Simulation summary

tetragonal Ga₅Au₃Y₂ in P4̄m2 was studied in r2SCAN meta-GGA, where its average volume of yttrium atoms by Bader partitioning equals 16.5 Å³, its average volume of gold atoms by Bader partitioning equals 25.8 Å³ and its average volume of gallium atoms by Bader partitioning equals 16.4 Å³.

Cs2KV3F12 in P-1 was studied in r²SCAN+U, where its magnetization equals 0.23 T.

monoclinic Ag₃GeF₇ in Cm was studied in r2SCAN meta-GGA, where its first-order pressure coefficient of the electronic gap equals -32.3 meV/GPa, its calculated band gap volume deformation potential equals 1.30 eV, its calculated volume deformation potential of the minimum direct band gap equals 1.08 eV and its bulk modulus −V(∂P/∂V) equals 40.3 GPa.

Within r2SCAN meta-GGA, orthorhombic AlTi₆C₄ in Cmcm is found to have a ρ × λ (worst axis) of 24.4 ×10⁻¹⁶ Ω m².

Within r2SCAN meta-GGA, LaY2Cu2 in P4/mbm is found to have an ε2^inter(0.5 eV) of 80, an ε2^inter(0.75 eV) of 56, an ε2^inter(1 eV) of 42, an ε2^inter(1.25 eV) of 31, an ε2^inter(1.5 eV) of 26 and an ε2^inter(2 eV) of 13.

K3(B12H12)Cl in R-3m was studied in r2SCAN meta-GGA, where its occupation n_3p per K atom equals 6.0, its occupied K 3p band center relative to the valence band maximum equals -11.90 eV, its occupation n_2p per B atom equals 2.5, its occupation n_1s per H atom equals 1.0, its occupied H 1s band center relative to the valence band maximum equals -2.92 eV and its occupation n_3p per Cl atom equals 5.8.

K3BiHg2O6 in C2/m was studied in r2SCAN meta-GGA, where its occupation n_3p per K atom equals 5.9, its occupied K 3p band center relative to the valence band maximum equals -12.44 eV, its occupation n_6s per Bi atom equals 1.1, its occupied Bi 6s band center relative to the valence band maximum equals -8.69 eV, its occupation n_6p per Bi atom equals 1.1 and its occupied Bi 6p band center relative to the valence band maximum equals -3.59 eV.

tetragonal AlAu₄Mg₃Sr₂ in P4̄m2 was studied in r2SCAN meta-GGA, where its orbital-resolved DOS at EF for Sr 4d (eV⁻¹ per Sr atom) equals 0.62, its orbital-resolved DOS at EF for Au 5d (eV⁻¹ per Au atom) equals 0.051 and its orbital-resolved DOS at EF for Al 3p (eV⁻¹ per Al atom) equals 0.77.

trigonal In₆PtCa₂ in P3̄m1 was studied in r2SCAN meta-GGA, where its electronic DOS at the Fermi energy equals 0.43 per eV per atom.

Within r2SCAN meta-GGA, Rb2Li3Cl5 in Immm is found to have an effective electron mass in the a direction of 0.49 m0, a conduction-band effective mass along b of 0.60 m0 and an effective mass of electrons along the crystallographic c axis of 0.91 m0.

Within r²SCAN+rVV10 shifted to the HSE06 gap, monoclinic C₂H₃KN₁₀O₃ in P2₁/c is found to have a refractive index in the long-wavelength limit of 1.75, a clamped-ion dielectric permittivity ε(∞) of 3.05, a RI at 589 nm of 1.79, a Δn(λ → ∞) of 0.474, a birefringence Δn at 589 nm of 0.542 and a Vd of 20.

monoclinic ordered CuAlSe₀.₅S₁.₅ in C2 was studied in r2SCAN meta-GGA, where its electron effective mass in a direction tilted 7 degrees from the perpendicular to the ab plane equals 0.26 m0, its conduction-band effective mass along b equals 0.28 m0 and its me* (7° from [100]) equals 0.30 m0.

Within r2SCAN meta-GGA, tetragonal InPt₉Pd₂ in P4/mmm is found to have an average volume of palladium atoms by Bader partitioning of 13.6 Å³, an average volume of platinum atoms by Bader partitioning of 16.3 Å³ and an average volume of indium atoms by Bader partitioning of 12.4 Å³.

monoclinic Pt₂Mg₃Y₄ in P2/m was studied in r2SCAN meta-GGA, where its occupation n_4d per Y atom equals 2.3, its occupied Y 4d band centre relative to EF equals -1.83 eV, its occupation n_5d per Pt atom equals 9.0 and its occupied Pt 5d band centre relative to EF equals -3.72 eV.

Cs2InAlSe4 in C2 was studied in r²SCAN+rVV10, where its DOS effective mass md* of the conduction band equals 0.35 m0, its effective density of states in the conduction band at 300 K equals 5.3e+18 cm^-3, its splitting between the lowest and second-lowest conduction bands equals 1.09 eV, its mh equals 2.2 m0, its density of states effective mass of holes equals 3.2 m0 and its effective DOS Nv (T = 300 K) equals 1.4e+20 cm^-3.

Within r2SCAN meta-GGA, orthorhombic ZnTi₂N in Cmcm is found to have a modulus of elasticity in shear of 111 GPa, a Young's modulus of 272 GPa, a Poisson's ratio of 0.22, a crystal density of 5.78 g/cc, a bulk modulus −V(∂P/∂V) of 163 GPa and a universal elastic anisotropy (AU) of 0.15.

Within r²SCAN+rVV10, monoclinic BaSbF in P2₁/m is found to have an incompressibility of 44 GPa.

LaNiCuGa5 in Imm2 was studied in r2SCAN meta-GGA, where its electronic DOS at the Fermi energy equals 0.38 per eV per atom.

Within r2SCAN meta-GGA, SrCa2Ag4 in Immm is found to have a bare conduction-electron plasma energy Ep of 4.36 eV, a smallest principal value of unscreened ħω_p of 3.67 eV, a lowest plasmon energy ħω_pl of 4.24 eV, a width Δ(ħω) of the transparency band above the plasmon of 0.00 eV, a plasmonic figure of merit −ε′/ε″ at 633 nm of 1.0 and a solar absorptivity of the opaque material of 30 %.

Within r2SCAN meta-GGA, MgPd8Sn2 in Immm is found to have a bare conduction-electron plasma energy Ep of 4.97 eV, a smallest principal value of unscreened ħω_p of 4.49 eV, a plasmonic figure of merit −ε′/ε″ at 633 nm of 0.35, a solar absorptivity of the opaque material of 36 %, a visible light transmittance of a 10 nm film of 25 % and a hyperbolic spectral bandwidth Δ(ħω) of 0.00 eV.

Sc6Mn2Sb in Immm was studied in r2SCAN meta-GGA, where its nearest-neighbour Mn–Mn distance equals 2.26 Å, its Sc–Mn nearest-neighbor distance equals 2.65 Å and its Sc–Sb nearest-neighbor distance equals 3.01 Å.

tetragonal Al₂ZnPd₉ in P4/mmm was studied in r2SCAN meta-GGA, where its volume-normalised absorption cross-section of a small spherical particle in water over 400–700 nm equals 15 μm²/μm³ and its volume-normalised absorption cross-section of a small spherical particle in water over 700–1350 nm equals 5.4 μm²/μm³.

Within r²SCAN+rVV10, U2H2BrCl3 in P3m1 is found to have a U–H nearest-neighbor distance of 2.27 Å, a U–Cl nearest-neighbor distance of 2.88 Å and a H–Br nearest-neighbor distance of 3.00 Å.

trigonal Cu₂YGdO₄ in P3̄m1 was studied in r2SCAN meta-GGA, where its copper electric field gradient (Vzz) equals -9.08 ×10²¹ V/m², its EFG asymmetry parameter η at the Cu site equals 0.00, its magnitude of the Cu quadrupole coupling constant equals 48.3 MHz and its highest-frequency Cu NQR line equals 24.1 MHz.